Computed values

We ran LAK on r²SCAN geometries on Ge-doped Zn₂SnO₄ (P₄₁₂₂), 12.5% Ge_Sn, 1.5×10²¹ cm⁻³ (non-SOC calculation, ordered array of neutral impurities, host at its undoped r2SCAN lattice constants) (remark: not checked against measurements) and found that its valence-band shift ΔEv relative to the undoped crystal, aligned at the host cores is 0.009 eV, its unfolded spectral weight of the valence band maximum is 98 %, its Ge character at the top of the valence band is 0.1 %, its EC(doped) − EC(undoped) with the host cores aligned is -0.024 eV, its Bloch character retained by the conduction band edge is 100 % and its projection of the CBM state onto Ge is 3.0 %.

We ran TASK on r²SCAN+rVV10 geometries on Re-doped HfS₂ (P3̅m1), 11.1% Re_Hf, 1.7×10²¹ cm⁻³ (layered bulk crystal, periodic neutral dopants, pristine r2SCAN+rVV10 cell, no SOC) (remark: not checked against measurements) and found that its valence-band shift ΔEv relative to the undoped crystal, aligned at the host cores is 0.005 eV, its unfolded spectral weight of the valence band maximum is 96 %, its Re character at the top of the valence band is 0.9 %, its exchange splitting of the valence band maximum (minority minus majority spin) is 0.018 eV, its EC(doped) − EC(undoped) with the host cores aligned is -0.012 eV and its Bloch character retained by the conduction band edge is 76 %.

We ran r2SCAN on InN:S (P63mc, [S] = 2.0×10²¹ cm⁻³, 6.25% of N sites) (non-SOC calculation, ordered array of neutral impurities, host at its undoped r2SCAN lattice constants) (remark: not checked against measurements) and found that its valence-band shift ΔEv relative to the undoped crystal, aligned at the host cores is -0.080 eV, its unfolded spectral weight of the valence band maximum is 92 % and its S character at the top of the valence band is 1.3 %.

When BP (F-43m) with Te on 6.25% of the P sites (2.7×10²¹ cm⁻³) (periodic array of neutral dopants, at the undoped r2SCAN lattice, no spin-orbit coupling) is calculated with TASK on r²SCAN geometries (remark: not checked against measurements), the valence-band shift ΔEv relative to the undoped crystal, aligned at the host cores is -0.088 eV, the unfolded spectral weight of the valence band maximum is 98 %, the Te character at the top of the valence band is 5.0 %, the EC(doped) − EC(undoped) with the host cores aligned is -0.186 eV, the Bloch character retained by the conduction band edge is 99 % and the projection of the CBM state onto Te is 7.9 %.

When 2H-MoTe₂ (space group P63/mmc) with Nb replacing 4.17% of the Mo atoms (5.4×10²⁰ cm⁻³) (layered bulk crystal, periodic neutral dopants, pristine r2SCAN+rVV10 cell, no SOC) is calculated with TASK on r²SCAN+rVV10 geometries (remark: not checked against measurements), the valence-band shift ΔEv relative to the undoped crystal, aligned at the host cores is 0.052 eV, the unfolded spectral weight of the valence band maximum is 97 %, the Nb character at the top of the valence band is 3.3 %, the EC(doped) − EC(undoped) with the host cores aligned is 0.024 eV, the Bloch character retained by the conduction band edge is 98 % and the projection of the CBM state onto Nb is 0.8 %.

When Cl-doped Zn₂SnO₄ (P₄₁₂₂), 3.12% Cl_O, 1.5×10²¹ cm⁻³ (neutral charge state, periodic dopant images, 3 Zn and 1 Sn nearest neighbours, cell held at the pristine r2SCAN lattice, site symmetry 1, SOC neglected) is calculated with TASK on r²SCAN geometries (remark: not checked against measurements), the valence-band shift ΔEv relative to the undoped crystal, aligned at the host cores is -0.063 eV, the unfolded spectral weight of the valence band maximum is 94 %, the Cl character at the top of the valence band is 0.5 %, the EC(doped) − EC(undoped) with the host cores aligned is -0.070 eV, the Bloch character retained by the conduction band edge is 98 % and the projection of the CBM state onto Cl is 1.6 %.

When InAlP₂:S (space group P-4m2) with S substituting 3.12% of P, [S_P] = 6.8×10²⁰ cm⁻³ (ordered alloy, neutral dopants in a periodic supercell, undoped r2SCAN lattice parameters, without SOC) is calculated with LAK on r²SCAN geometries (remark: not checked against measurements), the valence-band shift ΔEv relative to the undoped crystal, aligned at the host cores is -0.059 eV, the unfolded spectral weight of the valence band maximum is 98 %, the S character at the top of the valence band is 1.0 %, the EC(doped) − EC(undoped) with the host cores aligned is -0.047 eV, the Bloch character retained by the conduction band edge is 93 % and the projection of the CBM state onto S is 2.8 %.

We ran r²SCAN on r²SCAN+rVV10 geometries on 2H-MoTe₂ (space group P63/mmc) with Se replacing 1% of the Te atoms (2.6×10²⁰ cm⁻³) (layered bulk crystal, periodic neutral dopants, pristine r2SCAN+rVV10 cell, no SOC) (remark: not checked against measurements) and found that its valence-band shift ΔEv relative to the undoped crystal, aligned at the host cores is 0.003 eV, its unfolded spectral weight of the valence band maximum is 100 %, its Se character at the top of the valence band is 0.3 %, its EC(doped) − EC(undoped) with the host cores aligned is 0.004 eV, its Bloch character retained by the conduction band edge is 100 % and its projection of the CBM state onto Se is 0.2 %.

We ran LAK on r²SCAN geometries on rutile GeO₂:W (P42/mnm) with W_Ge on 6.25% of Ge sites, 2.2×10²¹ cm⁻³ (neutral-dopant supercell, cell held at the pristine r2SCAN lattice, point symmetry mmm at the site, spin-orbit coupling omitted) (remark: not checked against measurements; another form is close in energy, and other methods may prefer it) and found that its valence-band shift ΔEv relative to the undoped crystal, aligned at the host cores is -0.034 eV, its unfolded spectral weight of the valence band maximum is 99 %, its W character at the top of the valence band is 0.1 %, its exchange splitting of the valence band maximum (minority minus majority spin) is 0.017 eV, its EC(doped) − EC(undoped) with the host cores aligned is 0.258 eV and its Bloch character retained by the conduction band edge is 92 %.

When InSb (F-43m) with As on 3.12% of the Sb sites (4.5×10²⁰ cm⁻³) (periodic array of neutral dopants, at the undoped r2SCAN+rVV10 lattice, no spin-orbit coupling) is calculated with HSE06 on r²SCAN geometries (remark: not checked against measurements), the valence-band shift ΔEv relative to the undoped crystal, aligned at the host cores is -0.016 eV, the unfolded spectral weight of the valence band maximum is 99 %, the As character at the top of the valence band is 1.2 %, the EC(doped) − EC(undoped) with the host cores aligned is -0.085 eV, the Bloch character retained by the conduction band edge is 97 % and the projection of the CBM state onto As is 1.9 %.

We ran r2SCAN on F-doped Zn₂SnO₄ (P₄₁₂₂), 3.12% F_O, 1.5×10²¹ cm⁻³ (neutral charge state, periodic dopant images, 3 Zn and 1 Sn nearest neighbours, cell held at the pristine r2SCAN lattice, site symmetry 1, SOC neglected) (remark: not checked against measurements; another form is close in energy, and other methods may prefer it) and found that its valence-band shift ΔEv relative to the undoped crystal, aligned at the host cores is -0.047 eV, its unfolded spectral weight of the valence band maximum is 93 %, its F character at the top of the valence band is 0.1 %, its EC(doped) − EC(undoped) with the host cores aligned is -0.122 eV, its Bloch character retained by the conduction band edge is 99 % and its projection of the CBM state onto F is 0.8 %.

When GaSb (F-43m) with Te on 3.12% of the Sb sites (5.5×10²⁰ cm⁻³) (periodic array of neutral dopants, at the undoped r2SCAN+rVV10 lattice, no spin-orbit coupling) is calculated with LAK on r²SCAN geometries (remark: not checked against measurements), the valence-band shift ΔEv relative to the undoped crystal, aligned at the host cores is -0.065 eV, the unfolded spectral weight of the valence band maximum is 99 %, the Te character at the top of the valence band is 1.7 %, the EC(doped) − EC(undoped) with the host cores aligned is -0.077 eV, the Bloch character retained by the conduction band edge is 99 % and the projection of the CBM state onto Te is 3.1 %.

When oxygen-doped c-BN (F-43m) (O on 1.56% of N sites, 1.3×10²¹ O atoms per cm³) (non-SOC calculation, ordered array of neutral impurities, host at its undoped r2SCAN lattice constants) is calculated with HSE06 on r²SCAN geometries (remark: not checked against measurements), the valence-band shift ΔEv relative to the undoped crystal, aligned at the host cores is -0.053 eV, the unfolded spectral weight of the valence band maximum is 98 %, the O character at the top of the valence band is 0.6 %, the EC(doped) − EC(undoped) with the host cores aligned is -0.153 eV, the Bloch character retained by the conduction band edge is 97 % and the projection of the CBM state onto O is 2.0 %.

We ran LAK on r²SCAN geometries on Zn2SnO4 (P4122) with Hf on 12.5% of the Zn sites (3.1×10²¹ cm⁻³) (periodic array of neutral dopants, site beside 6 O, at the undoped r2SCAN lattice, site symmetry 1, no spin-orbit coupling) (remark: not checked against measurements; another form is close in energy, and other methods may prefer it) and found that its valence-band shift ΔEv relative to the undoped crystal, aligned at the host cores is -0.075 eV, its unfolded spectral weight of the valence band maximum is 64 % and its Hf character at the top of the valence band is 0.4 %.